Sc<sub>4</sub>Ir<sub>3</sub> (space group #166) by PBEsol => near-Fermi-level density of states (DOS, window half-width ≈ 0.2 eV) 0.573 states/eV per atom, modulus of rigidity (Hill average) 53.94 GPa, VRH Young's modulus 143.3 GPa, single-crystal elastic constant C11 212.8 GPa, single-crystal elastic constant C12 104.5 GPa, single-crystal elastic constant C13 107.4 GPa